Computed values

With r2SCAN+rVV10, we obtain for a C atom (bonded to 3 H and Si; one of 3 alike) of intact adsorbed SiMe3Cl on hydroxylated (-111) face of monoclinic-phase ZrO2 bearing 4.5 bridging OH groups per square nanometer (coverage 0.75 per nm²) (remark: at best metastable, as a reacted form is lower) a r(C-H) of 1.09 Å, a r(C-Si) of 1.86 Å and a height above the topmost non-hydrogen atom of the adsorbate-free surface of 4.3 Å.
With r2SCAN+rVV10, we obtain for a C atom (in C3H9Si; bonded to 3 H and Si; one of 3 alike) of reacted SiHMe3 (split into C3H9Si (on O) and H (on Mo)) on O(2×1)/Mo(110) with threefold-hollow adsorption at θ_O = 0.5 (coverage 0.89 per nm²) (remark: other products may be lower) a r(C-H) of 1.09 Å, a r(C-Si) of 1.86 Å and a height above the topmost non-hydrogen atom of the adsorbate-free surface of 2.4 Å.
Calculations on a C atom (bonded to H and 2 C; one of 3 alike) of intact adsorbed pyridine on adsorbate-free Cu (111) facet (coverage 1.14 per nm²) with r2SCAN+rVV10 yield a r(C-H) of 1.08 Å, a smallest bonded C–C distance of 1.38 Å, a max. C-C bond distance of 1.39 Å and a height above the topmost non-hydrogen atom of the adsorbate-free surface of 4.3 Å.
Calculations on a C atom (in a molecule with no bond to the surface; bonded to 3 H and O) of intact adsorbed MeOH on silanol-terminated SiO2 (α-cristobalite, (101) face) with 4.9 single ≡Si–OH sites per nm² (coverage 0.61 per nm²) with r2SCAN+rVV10 yield a r(C-H) of 1.09 Å, a r(C-O) of 1.43 Å and a height above the topmost non-hydrogen atom of the adsorbate-free surface of 2.4 Å.
Calculations on a C atom (bonded to 3 H and C; 3.1 Å above the adsorbate-free surface's top heavy atom) of intact adsorbed Ru(EtCp)2 on bare α-Al2O3(0001) (coverage 0.73 per nm²) with r2SCAN+rVV10 yield a r(C-H) of 1.09 Å and a C–C bond length of 1.53 Å.
With r2SCAN+rVV10, we obtain for a C atom (in C3H9AlNO; bonded to 3 H and C; one of 2 alike) of the adsorbed product of the step N-AlMe(OiPr)* + NH3 → N-Al(NH2)(OiPr)* + CH4 (earlier: AlMe2(OiPr) monomer binds at N-H and loses Me as CH4) on AlN(10-10) slab with each top Al terminated by a single NH2 and each top N by a single H (coverage 1.08 per nm²) (remark: the product may have lower forms) a r(C-H) of 1.09 Å, a C–C bond length of 1.52 Å and a height above the topmost non-hydrogen atom of the adsorbate-free surface of 2.4 Å.
Calculations on a C atom (bonded to 2 H and O, and to Si of the surface) of intact adsorbed HCHO on bare Si(100), with buckled dimers (p(2×2)) (coverage 0.85 per nm²) with r2SCAN+rVV10 yield a r(C-H) of 1.09 Å, a r(C-O) of 1.46 Å, a C–Si bond length to the surface of 1.96 Å and a height above the topmost non-hydrogen atom of the adsorbate-free surface of 1.5 Å.
Calculations on a C atom (bonded to H, 2 C and Co; one of 5 alike) of intact adsorbed CoCp2 on bare Ir(111) (coverage 0.98 per nm²) with r2SCAN+rVV10 (remark: partly dissociated, with a bond stretched by over 18%) yield a r(C-H) of 1.08 Å, a smallest bonded C–C distance of 1.43 Å, a max. C-C bond distance of 1.44 Å, a r(C-Co) of 1.95 Å and a height above the topmost non-hydrogen atom of the adsorbate-free surface of 3.4 Å.
Calculations on a C atom (bonded to 2 H, C and Ga, and to Hf of the surface) of intact adsorbed GaEt3 on hydroxylated monoclinic HfO2 (-111) facet with 2.3 terminal OH and 2.3 μ-OH groups per nm² (coverage 0.76 per nm²) with r2SCAN+rVV10 yield a r(C-H) of 1.10 Å, a C–C bond length of 1.53 Å, a r(C-Ga) of 2.01 Å, a C–Hf bond length to the surface of 2.90 Å and a height above the topmost non-hydrogen atom of the adsorbate-free surface of 1.0 Å.
Calculations on a C atom (in CH2O; bonded to 2 H and O, and to Ru of the surface) of the adsorbed product of the step OMe* → H2C=O* + H* (earlier: OMe is adsorbed alone) on bare Ru(0001) (coverage 0.99 per nm²) with r2SCAN+rVV10 (remark: the product may have lower forms) yield a r(C-H) of 1.10 Å, a r(C-O) of 1.40 Å, a C–Ru bond length to the surface of 2.12 Å and a height above the topmost non-hydrogen atom of the adsorbate-free surface of 2.0 Å.
Calculations on a C atom (bonded to 3 H and Al) of intact adsorbed AlMe2Cl on bare TiN(100) surface (coverage 0.86 per nm²) with r2SCAN+rVV10 yield a r(C-H) of 1.10 Å, a r(C-Al) of 1.97 Å and a height above the topmost non-hydrogen atom of the adsorbate-free surface of 2.9 Å.
Calculations on a C atom (bonded to H, 2 C and Hf; one of 5 alike) of intact adsorbed HfCp(NMe2)3 on a-InGaZnO4 (6.9 OH/nm²) (coverage 0.86 per nm²) with r2SCAN+rVV10 (remark: one small patch, and a learned potential made the glass; the surface is metastable, as it has a lower form) yield a r(C-H) of 1.08 Å, a smallest bonded C–C distance of 1.41 Å, a max. C-C bond distance of 1.42 Å, a r(C-Hf) of 2.54 Å and a height above the topmost non-hydrogen atom of the adsorbate-free surface of 1.1 Å.